At the r²SCAN level, CaTa2O6 [P4/mmm] shows a formation energy of -3.24 eV/atom.
According to GGA-PBEsol, SrBa3Cl4Br4 [#107] has a speed of sound (shear waves, polycrystal) of 1.710 km s⁻¹ and a ΘD (elastic) of 178.2 K.
According to HSE06, IrRuCaAs2 [#119] (remark: without LO-TO splitting) has a highest optical phonon frequency at Γ of 265 1/cm.
At the GGA-PBEsol level, Ga3AlAg6La2 [#187] (fixed Sr2Ag6AlGa3 cell) shows an average DOS within approximately ±0.4 eV of the Fermi level of 0.591 states/eV per atom.
According to GGA-PBEsol, SrAlSi [Cmcm] has a computed E_gap of 0.00 eV. As measured, SrAlSi (phase not stated) has a band gap of 0 eV (a metal, no gap).
According to r2SCAN+D3(BJ), InY5N6 [#10] ((010) in-plane biaxial strain of +0.8%) has a ΔE vs. the undeformed cell of 2.078 meV atom⁻¹ and a mean in-plane normal stress in the tension-positive convention of 2.902 GPa.
At the r2SCAN+D3(BJ) level, H3F2 [#1] (remark: doubtful) shows a cell parameter a of 3.955 Å, a lattice constant b of 3.957 Å, a c-axis lattice parameter of 7.184 Å and a longest H bond length in the first coordination shell of 0.981 Å.
According to HSE06, thallium(I) hexafluoroarsenate [#148] (+3% biaxial strain parallel to (11-20), zero out-of-plane strain) has a computed E_gap of 6.40 eV.